Mo<sub>3</sub>W<sub>5</sub> (space group Cmmm, orthorhombic), lattice parameters set to Ta<sub>3</sub>W<sub>5</sub> values / r2SCAN / calculated band gap: 0.00 eV